monoclinic Nb2TiVO8 (Cm), -0.75% axial strain in the [001] direction / LDA / total magnetic moment per atom 0.19 μ_B/atom
AuGaBr4, sheet, at the lattice parameters of AgGaBr4 / PBEsol / CBM depth below vacuum 4.74 eV